Simulation summary

| Formula | Symmetry | Method | Remark | Result |
|---|---|---|---|---|
| cubic Pd₂AgSn | Fm3̄m | SevenNet-l3i5 (machine-learned potential) | - | elastic constant C11 114.0 GPa; elastic constant C12 132.6 GPa; elastic constant C44 43.73 GPa; highest zone-centre vibration of the computed cell 155.8 cm⁻¹ |
| trigonal PbHgSe₂ | P3m1 | SevenNet-l3i5 (machine-learned potential) | - | elastic constant C11 41.92 GPa; elastic constant C12 24.34 GPa; elastic constant C13 27.57 GPa; elastic constant C33 50.13 GPa; elastic constant C44 -0.01 GPa; highest zone-centre vibration of the computed cell 146.2 cm⁻¹ |
| rhombohedral KLiNb₂O₆ | R3 | SevenNet-l3i5 (machine-learned potential) | doubtful: the cell is unstable against strain in DFT | elastic constant C11 96.16 GPa; elastic constant C12 29.51 GPa; elastic constant C13 21.97 GPa; elastic constant C33 159.0 GPa; elastic constant C44 -106.1 GPa |
| trigonal InBN₂ | P3m1 | PET-OMAD-S (machine-learned potential) | doubtful: the cell is unstable against strain in DFT | elastic constant C11 104.5 GPa; elastic constant C12 244.0 GPa; elastic constant C13 110.1 GPa; elastic constant C33 546.0 GPa; elastic constant C44 62.23 GPa |
| hexagonal MgCuO₂ | P6̄m2 | SevenNet-0 (machine-learned potential) | - | elastic constant C11 129.2 GPa; elastic constant C12 138.0 GPa; elastic constant C13 95.74 GPa; elastic constant C33 258.5 GPa; elastic constant C44 63.76 GPa; highest zone-centre vibration of the computed cell 507.1 cm⁻¹ |
| tetragonal TiSiGe₂ | P4̄m2 | PET-MAD-S 1.6 (machine-learned potential) | - | elastic constant C11 83.59 GPa; elastic constant C12 42.79 GPa; elastic constant C13 65.54 GPa; elastic constant C33 114.0 GPa; elastic constant C44 -20.00 GPa; highest zone-centre vibration of the computed cell 346.7 cm⁻¹ |
| tetragonal Re₃Ga | I4/mmm | PET-OMat-S (machine-learned potential) | - | elastic constant C11 250.7 GPa; elastic constant C12 243.9 GPa; elastic constant C13 247.2 GPa; elastic constant C33 263.8 GPa; elastic constant C44 43.23 GPa; highest zone-centre vibration of the computed cell 210.0 cm⁻¹ |